formula	case	functional	remark	solution energy (taking up rock-salt CaO and giving off wurtzite ZnO) [eV per Ca]
unsupported (0001) nanosheet of 7 cation layers taken from the wurtzite polymorph of ZnO (P6_3mc)	2×2 periodicity with 2 × (OH⁻ on the positive-polarization face + H⁺ on the negative-polarization face), Ca_Zn doping of 1 per 36 Å² cell in the outermost cation layer at the positive-polarization face	LDA on r2SCAN+rVV10 geometries	not checked against measurements	-0.551